First-principles data

r²SCAN run on amorphous Ga-Zn mixed oxide with a molar Ga-to-Zn ratio of 2:1, Ga atom (bonded to 4 O; 3.80 Å from the defect) at an O vacancy holding two H (charge 0; as two H on metals; the missing O was bonded to 2 Ga and 2 Zn; nearest metals Ga at 2.2 Å, Ga at 2.4 Å, Zn at 2.5 Å, Zn at 2.6 Å and Ga at 3.6 Å) (remark: not checked against measurements; a learned potential made the glass; with the core hole its sign may differ) finished: initial-state contribution to the Ga 1s binding energy shift from the average over Ga atoms in the defect-free film = -0.22 eV, defect-induced initial-state shift in the Ga 1s binding energy of the same atom = 0.10 eV
HSE run on h-BN in P6₃/mmc, N_{B}–V_{B} complex, at the measured lattice, charge -2, spin 1/2, about C1 symmetry, nucleus: N with 1 N at 1.42 Å and 2 B at 1.46 to 1.52 Å, 1.42 Å from the atom with the most spin finished: ¹⁴N Fermi contact hyperfine constant = -3.65 MHz, axial part b of the ¹⁴N hyperfine interaction (A∥ = a_iso + 2b) = 1.82 MHz, quadrupolar coupling constant CQ for nitrogen-14 = 5.29 MHz, quadrupolar asymmetry parameter ηQ = 0.38, Voronoi spin population of the atom = 0.024 electrons, l = 0 projected spin population in the atom's PAW sphere = -0.001 electrons
r²SCAN+rVV10 run on bare Ir(111) slab, O atom (bonded to H and Si, and to Ir of the surface) of intact adsorbed SiMe3(OH), coverage 0.98 per nm² finished: O–H bond length = 0.97 Å, O–Si bond length = 1.71 Å, d(O–Ir_surf) = 2.21 Å, vertical position with respect to the top non-H surface atom prior to adsorption = 2.3 Å
r²SCAN+rVV10 run on BaTiO₃ in the perovskite structure with 4 Sr and 4 Zr substituting for Ba and Ti, respectively, per 8 f.u., one quasi-random cell, stress-free, space group P1, pseudocubic axes a ≤ b ≤ c (remark: not checked against measurements) finished: lattice parameter a = 4.043 Å, b = 4.067 Å, lattice parameter c = 4.069 Å, volume per formula unit = 66.90 Å^3, mean interoctahedral B–X–B bond angle = 168.3 deg, max(abs(α − 90°), abs(β − 90°), abs(γ − 90°)) = 0.1 deg
HSE06 on r²SCAN geometries run on amorphous In-Ga oxide (In:Ga = 1:1), Ga atom (bonded to 5 O at 1.86 to 2.08 Å) (the higher in coupling of 2 such), defect-free, quenched sample 6 (remark: such values missed their lab check; a learned potential made the glass) finished: C_Q (e²qQ/h) of ⁷¹Ga = 25.2 MHz
ωB97M-V//r²SCAN+rVV10 run on fivefold-coordinated site on GaF₃(011̄2), reaction Ga(tfac)2* + F* → Ga vacancy + GaF(tfac)2(g) (tfac = trifluoroacetylacetonate) at a top Ga atom (originally bonded to 5 F), 2.01 nm² cell (remark: not checked against measurements; a state may be metastable) finished: energy cost of releasing the etch product from the surface into the gas phase = 4.26 eV
TASK on r²SCAN geometries run on tantalum-doped α-Ga₂O₃, R-3c, with Ta substituting for 1.56% of the Ga atoms (6.5×10²⁰ /cm³), periodic array of neutral dopants, at the undoped r2SCAN lattice, site symmetry 1, no spin-orbit coupling (remark: not checked against measurements; another form is close in energy, and other methods may prefer it; one dopant per cell can't show mixed charge states; dopant states pin the Fermi level, so the carrier count is an estimate) finished: number of conduction electrons per impurity atom = 0.85
harmonic transition-state theory on RPBE//rev-vdW-DF2 run on SiH₂Cl₂* → SiHCl₂* + H* over Ni-terminated δ-Ni₂Si(100) (axes b < a < c) in the presence of 13.4 Si per nm², 1.05 nm² cell (remark: the surface itself rearranges) finished: log10 of the reverse rate constant in s⁻¹ at 300 °C, per site at unit coverages = -4.4, log₁₀ of the surface reaction probability per collision from the gas phase at 300 °C = -11.5
PBEsol ΔSCF on r²SCAN geometries run on TiN(001)/m-ZrO₂(010)/TiN(001) stack with 5.5 extra O atoms per nm², N atom (bonded to 5 Ti at 2.05 to 2.12 Å; 2.2 Å from the defect's centre; 4.3 Å into the electrode from the electrode's other outer plane) at a Ti vacancy (4.3 Å into the electrode from the electrode's outer plane) in a stack (remark: atoms' shifts narrowly missed their lab check; one small model of the interface) finished: N 1s XPS peak position in binding energy (EF = 0, calibrated to one measured peak) = 396.84 eV, shift in the nitrogen 1s binding energy from its average in the interior of the electrode in the structure without the defect = -0.56 eV, initial-state part of ΔEB(N 1s) w.r.t. the mean EB of interior electrode sites with the defect absent = -0.51 eV, screening contribution to the N 1s binding-energy shift, referenced to the average inside the electrode of the defect-free stack = -0.05 eV
optB88-vdW//rev-vdW-DF2 run on the reaction N2O* → NO* + N* on Mo(110) precovered with 2.9 (CH3)3CN per nm², 1.75 nm² cell (remark: the same calculation in rev-vdW-DF2 missed its lab check on clean surfaces' barriers; the clean surface's cell may differ in width; the clean surface's value is doubtful) finished: transition-state energy relative to that on the clean surface, both referenced to the gas phase = 0.04 eV
HSE run on α-quartz GeO2 in P3121, Hf on Ge's site, charge +1, spin 1/2, about C1 symmetry, nucleus: O with 1 Ge at 1.85 Å and 1 Hf at 2.11 Å, with the most spin finished: ¹⁷O isotropic hyperfine coupling constant = -47.9 MHz, electron–nuclear dipolar coupling constant T for ¹⁷O (A∥ = A_iso + 2T) = -128 MHz, electric quadrupole interaction constant eQV_zz/h of O-17 = -13.7 MHz, quadrupolar asymmetry parameter ηQ = 0.59, Voronoi spin population of the atom = 0.866 electrons, l = 0 projected spin population in the atom's PAW sphere = 0.012 electrons
ωB97M-V/SMD//B3LYP-D4 run on acid hydrolysis of the Si–O bond in the low-k organosilicate cluster model Si(CH₃)(OH)₂-OSiH₃ by aqueous H₃O⁺, 4 further explicit waters, etchant at 1 mol/L, associative path (remark: this method missed its lab check; probably too high, as the hydronium must stay beside the bond) finished: gas-phase electronic energy component of the Gibbs free energy of activation at 25 °C = -17.7 kJ/mol, implicit solvation contribution to the free energy barrier at 25 °C = 38.8 kJ/mol, zero-point energy contribution to the Gibbs free energy of activation at 25 °C = 4.5 kJ/mol, thermal enthalpy contribution to ΔG‡ at 25 °C = -4.1 kJ/mol, entropic contribution (−TΔS‡) to the Gibbs free energy of activation at 25 °C = 61.7 kJ/mol
RPBE at r²SCAN's lattice run on polar orthorhombic HfO₂ in Pca2₁, V_{O}–Hᵢ complex, charge -1, at a 4-fold site of O, C1 symmetry finished: ⟨d(H–Hf)⟩ over 2 Hf neighbors of the defect H = 1.945 Å
r²SCAN+rVV10 with HSE06 band edges run on cadmoselite (CdSe), Er_{Cd} defect, with the pure elements as reservoirs (remark: the guest's 4f shell is frozen; not checked against measurements) finished: formation energy ΔEf with the Fermi level at the center of the bandgap = -2.92 eV, most stable charge state with the Fermi level at midgap = 1 e
HSE run on wurtzite GaN in P6₃mc, Ca_{Ga}–Si_{Ga} complex, charge +1, spin 1/2, about C1 symmetry finished: spin population summed over all Ca atoms = 0.04 electrons, spin population summed over all Ga atoms = -0.02 electrons, spin population summed over all N atoms = 0.98 electrons, spin population summed over all Si atoms = 0.00 electrons
r²SCAN run on O interstitial near the amorphous HfO₂/amorphous In₂O₃ interface, 2.5 Å into the amorphous HfO2 from interface 1, bonded to 2 Hf + 1 O at charge +2, bonded to 3 Hf at charge -2, Fermi level at the VBM of amorphous In2O3, against O2 molecules (remark: one site in one model; includes a wider rearrangement of the stack; the defect moves or rebonds away from this site; not converged with the cell's size; its depth differs with its charge; not checked against measurements) finished: formation energy, charge state -2 = 1.15 eV